We ran r²SCAN ΔSCF on r²SCAN+rVV10 geometries on a Si atom (in Cl4H2NSi2; bonded to 3 Cl and Si) of the adsorbed product of the step O-Si(SiCl3)Cl2* + NH3 → O-Si(SiCl3)Cl(NH2)* + HCl (earlier: Si2Cl6 binds at O-H and loses Cl as HCl; SiCl3 = trichlorosilyl) on α-cristobalite SiO2(101) with 4.9 single silanols per nm² (coverage 0.61 per nm²) (remark: not checked against measurements; the product may have lower forms) and found that its Si 2p3/2 core-level shift with respect to Si bound to 3 Cl and another Si in gaseous Si$_2$Cl$_6$ is -0.41 eV, its initial-state Si 2p3/2 CLS vs. Si with 3 Cl and one Si as nearest neighbors in Si$_2$Cl$_6$ vapor is 0.09 eV and its final-state contribution to the Si 2p3/2 core-level shift relative to Si bonded to 3 Cl and Si in gas-phase Si$_2$Cl$_6$ is -0.50 eV.

When a Si atom (in Cl5Si2; bonded to 3 Cl and Si, and to O of the surface) of reacted Si2Cl6 (split into Cl5Si2 (on Hf and O) and Cl (on Hf)) on HfO$_2$($\bar{1}$11) (monoclinic, hydroxylated, 2.3 terminal OH nm⁻² + 2.3 bridging OH nm⁻²) (0.76 nm⁻² coverage) is calculated with PBEsol ΔSCF on r²SCAN+rVV10 geometries (remark: not checked against measurements; other products may be lower), the Si 2p3/2 core-level shift with respect to Si bound to 3 Cl and another Si in gaseous Si$_2$Cl$_6$ is -1.65 eV.

When a Si atom (bonded to 4 Cl, and to Ir of the surface) of intact adsorbed SiCl4 on adsorbate-free Ir(111) (0.98 nm⁻² coverage) is calculated with RPBE ΔSCF on r²SCAN+rVV10 geometries (remark: not checked against measurements; at best metastable, as a reacted form is lower), the silicon 2p3/2 core-electron binding energy shift (ΔCEBE) from Si bonded to 4 Cl in gaseous SiCl$_4$, after addition of the work function of the surface without adsorbate is -3.16 eV.

We ran r²SCAN ΔSCF on r²SCAN+rVV10 geometries on a Si atom (bonded to 3 C and Cl) of intact adsorbed SiMe3Cl on bare Ru(0001) (coverage 0.99 per nm²) (remark: not checked against measurements; at best metastable, as a reacted form is lower) and found that its Si 2p3/2 core-level shift relative to Si bonded to 3 C and Cl in gas-phase SiMe3Cl (adsorbate-free surface's work function added) is -0.56 eV, its initial-state part of the Si 2p3/2 shift (relative to Si bonded to 3 C and Cl in gaseous SiMe3Cl, after adding the adsorbate-free surface's work function) is 1.40 eV and its final-state (screening) part of the Si 2p3/2 shift (relative to Si bonded to 3 C and Cl in gaseous SiMe3Cl, after adding the adsorbate-free surface's work function) is -1.96 eV.